{"formula": "C₇H₁₅NO₃", "sg": "P2₁", "xc": "r2SCAN+rVV10", "Bader volume averaged over C sites [Å3]": 7.7, "Bader volume averaged over H sites [Å3]": 5.5, "Bader volume averaged over O sites [Å3]": 16.9, "Bader volume averaged over N sites [Å3]": 7.3}
{"formula": "Sc₄Ru₂RhSn intermetallic", "sg": "R-3m", "xc": "r²SCAN", "R(450 nm) [%]": 40, "R(550 nm) [%]": 40, "R(633 nm) [%]": 47, "R(650 nm) [%]": 49}
{"formula": "AlHS", "sg": "Pnnm", "xc": "HSE06", "computed E_g^dir [eV]": 4.40, "computed fundamental gap including spin–orbit effects [eV]": 4.40}
{"formula": "La₃Co₃Cu intermetallic", "sg": "Cmcm", "xc": "r²SCAN", "largest sphere-integrated spin magnetisation [Bohr magnetons]": 1.53, "stabilization energy of the best altermagnetic state over the best competing magnetic state [meV per magnetic atom]": -112}